{"formula": "In-doped Ta(110) with 0.25 ML In substituted in the surface layer", "xc": "r²SCAN+rVV10", "remark": "the added element's arrangement is assumed", "d-band centre of top-layer Ta relative to the Fermi level [eV]": 1.18}